Computed values

- Bi2Sb2Se3Te3 in Cm, sheet, 2 layers: PBE+D3(BJ) cleaving energy 0.47 J/m2
- In2Ga2SSe3 in Cm, sheet, 2 layers: PBE+D3(BJ) cleaving energy 0.31 J/m2
- ordered HfTe1.5S1.5 in Pm, free-standing 2D crystal, 1-layer: PBE+D3(BJ) (remark: doubtful) cleaving energy 0.37 J/m2
- TaMoSe4 (tantalum molybdenum selenide) in Cm, free-standing 2D crystal, 1-layer: DFT-LDA cleaving energy 0.42 J/m2